Computed values

Crystal, Space group, Case, Method, Result
trigonal Pb3SnTi2O9, P-3m1, -, SevenNet-l3i5 (machine-learned potential), minimum optical phonon frequency ω_min at the Γ point (imaginary modes negative) -87.01 cm^-1
tetragonal ZrTa2, I4/mmm, uniaxially strained by -1.5% along [001], PET-MAD-S 1.6 (machine-learned potential), minimum optical phonon frequency ω_min at the Γ point (imaginary modes negative) 121.1 cm^-1
rhombohedral ordered Ga0.5Al0.5P, R3m, -, PET-OMAD-S+D3(BJ) (machine-learned potential), minimum optical phonon frequency ω_min at the Γ point (imaginary modes negative) 81.50 cm^-1
rhombohedral HgZnSTe, R3m, -, MACE-MPA-0 (machine-learned potential), minimum optical phonon frequency ω_min at the Γ point (imaginary modes negative) 34.90 cm^-1
Cs2TiCl6, Fm-3m, -, GGA-PBEsol, "minimum optical phonon frequency ω_min at the Γ point (imaginary modes negative) 49.27 cm^-1; one-third of the trace of the high-frequency dielectric tensor 3.326; n_avg (long-wavelength limit, mean over directions) 1.824; birefringence n_∥ − n_⊥ relative to the optic axis 0.000"
monoclinic BiSb3Se6, Cm, -, MACE-MPA-0+D3(BJ) (machine-learned potential), minimum optical phonon frequency ω_min at the Γ point (imaginary modes negative) 46.88 cm^-1
GaI3, -, sheet, GGA-PBEsol, minimum optical phonon frequency ω_min at the Γ point (imaginary modes negative) 45.47 cm^-1
monoclinic Sc4YN5, C2/m, -, PET-MAD-S 1.6 (machine-learned potential), minimum optical phonon frequency ω_min at the Γ point (imaginary modes negative) 175.6 cm^-1
cubic PaIr3, Pm-3m, "biaxial ε_∥ = -2.4%, (001) plane", r²SCAN, minimum optical phonon frequency ω_min at the Γ point (imaginary modes negative) 125.8 cm^-1
hexagonal Na6SbBi, P-6m2, uniaxially strained by -0.5% along [1-100], PET-MAD-S 1.6 (machine-learned potential), minimum optical phonon frequency ω_min at the Γ point (imaginary modes negative) 36.32 cm^-1
orthorhombic CdCoF4, Cmmm, -, GGA-PBEsol, minimum optical phonon frequency ω_min at the Γ point (imaginary modes negative) 36.20 cm^-1
cubic Sc2La, Fd-3m, -, AM05, minimum optical phonon frequency ω_min at the Γ point (imaginary modes negative) -132.3 cm^-1